| crystal | space group | system | method | remark | result |
|---|---|---|---|---|---|
| Mn at the Σ27 (115)[1-10] symmetric tilt grain boundary in fcc Cu | - | replacing Cu, 1.0 solute atoms per nm² | r²SCAN | may depend on the cell's size | d_min(Mn-Cu) 2.55 angstrom; additional expansion perpendicular to the boundary plane vs. the clean boundary 0.02 angstrom |
| amorphous In-Zn oxide (In:Zn = 5:1) | - | O atom (neighbours In at 2.04 Å (which has 5 O), In at 2.07 Å (3 O), In at 2.13 Å (5 O); 2.86 Å from the defect) at an O vacancy (charge +1; the missing O was bonded to 1 In and 2 Zn; nearest metals In at 1.7 Å, Zn at 2.1 Å, Zn at 2.7 Å, In at 3.6 Å and In at 3.6 Å) | LAK on r²SCAN geometries | a learned potential made the glass; this form is never the stable one in HSE06 | s-channel spin population in the atom's projector augmented-wave sphere 0.005 electrons; p spin population ρ_p inside the atom's PAW sphere 0.055 electrons |
| amorphous SiOCN with 11 at.% H (Si40O40N18C10H14 model) | - | one Xe atom, lowest-energy solute site in one amorphous cell, centred 2.82 Å from the nearest atom of the solute-free host, minimum solute–host separation r(Xe–H) = 2.84 Å | r²SCAN on r²SCAN+rVV10 geometries | not checked against measurements; the glass is a bond-switching model | dissolution energy (referenced to the free gas, negative if favorable) 0.18 eV |
| gaseous SF2Br⁺ | - | singlet, cation of: bromodifluorosulfur | ωB97X-D3(BJ) | - | vibrational zero-point energy 0.209 eV |
| C* on Si-terminated TaSi2(10-12) (* = surface-bound atom) | - | - | rev-vdW-DF2 | the surface itself rearranges | net Bader charge of the adsorbate -1.65 e; ΔΦ (after minus before adsorption) at one adsorbate per 1.53 nm² 0.00 eV; harmonic ν_max of the adsorbate 752 cm^-1 |
| tetragonal (P42/nmc) HfO2 with Al on 6.25% of the cation sites and Nb on 6.25% of the cation sites | - | clamped to the polar phase's (001) plane at +2% biaxial strain, in its own lowest orientation, one quasi-random Hf28Al2Nb2O64 cell | PBEsol | the same calculation in r2SCAN+rVV10 missed its lab check; the tetragonal cell is distorted, and is tetragonal only on average | mean static relative permittivity at constant strain 23.5; static ε^S_33 in the film frame, with the fourfold axis in the film plane 26.7; lowest eigenvalue of the clamped static dielectric tensor 17.4; intermediate principal value of the clamped static dielectric tensor 24.0; largest principal low-frequency dielectric constant, clamped (fixed strain) 29.2 |
| amorphous indium gallium zinc oxide with an atomic ratio of In:Ga:Zn = 2:1:1 | - | O atom (bonded to 3 In; 3.95 Å from the defect) at an O vacancy holding one H (charge +1; as H on metal; the missing O was bonded to 4 In; nearest metals In at 2.0 Å, In at 2.3 Å, In at 2.5 Å, In at 2.7 Å and In at 3.6 Å) | LAK on r²SCAN geometries | such values missed their lab check; a learned potential made the glass | ¹⁷O quadrupole coupling constant (C_Q) -4.74 MHz |
| amorphous In-Ga-Zn oxide (In:Ga:Zn = 4:2:3) | - | O atom (neighbours Ga at 1.85 Å (which has 4 O), Ga at 1.85 Å (4 O), In at 2.21 Å (6 O)), defect-free, quenched sample 2, 1 eV broadening, energy scale calibrated to ZnO's measured peak | LAK with a full core hole on r²SCAN geometries | not checked against measurements; a learned potential made the glass | O K-edge XAS peak cross-section (1st of 3 peaks) 1.01 Mb; cross section at the 2nd of 3 maxima in the O K-edge NEXAFS 0.97 Mb; absolute height of the 3rd of 3 oxygen K-edge absorption peaks 0.34 Mb |
| amorphous Ta2O5 with 4.7×10¹⁴ OH/cm² | - | reaction O-H* + HfCl4 → O-HfCl3* + HCl at a full inhibitor layer of trimethoxy(propyl)silane (bound by Si(nPr)(OMe)3 + H* → SiC5H13O2* + CH4O; 1.6 per nm²), cell footprint 1.27 nm² | r²SCAN+rVV10 | not checked against measurements; one patch of a glass that a learned potential made; the slab has a lower form | ΔE_TS (vs. separated reactants) -0.77 eV; activation energy from the adsorbed state 0.66 eV; ΔE_TS = E_TS(with inhibitor) − E_TS(without inhibitor), best site on each surface 0.61 eV; reaction energy with the products still adsorbed, referenced to the separated reactants -1.09 eV; reaction energy to the fully separated products, referenced to the separated reactants -0.73 eV |
| beta-Ga2O3 | C2/m, monoclinic | substitutional Sc impurity at the Ga site, neutral defects on octahedrally coordinated Ga sites at 1×10²⁰ cm⁻³ | PBEsol (partly with r²SCAN force constants) + T-matrix and Boltzmann transport | the same calculation in r2SCAN missed its lab check | mean phonon-defect scattering rate at 1.5 THz (force-constant perturbation only) 0.32 ns⁻¹; mean phonon-defect scattering rate at 2 THz (force-constant perturbation only) 1.3 ns⁻¹; mean phonon-defect scattering rate at 3 THz (force-constant perturbation only) 14 ns⁻¹; mean phonon-defect scattering rate at 4 THz (force-constant perturbation only) 20 ns⁻¹; mean phonon-defect scattering rate at 6 THz (force-constant perturbation only) 12 ns⁻¹ |
| the Σ5 (310)[001] symmetric tilt grain boundary in fluorite NiSi2 | - | - | r²SCAN | - | largest interstitial void radius, measured to the nearest nucleus 2.58 angstrom |
| the gas-phase dissociation Si(iPr)F2⁺ → Si(iPr)F⁺ + F | - | - | ωB97M-V//ωB97X-D3(BJ) | not checked against measurements | fragmentation energy at 0 K 6.03 eV |